Ga2N3Y [Cm, No. 8] by PET-MAD-S 1.6 (machine-learned potential) (remark: without LO-TO splitting) => highest optical phonon frequency at Γ 699 1/cm
GeSSe, two-dimensional crystal, -1.5% in-plane biaxial strain by PET-OMat-S (machine-learned potential) => wavenumber of the lowest-lying optical phonon at the Brillouin zone centre (negative if imaginary) 126.8 1/cm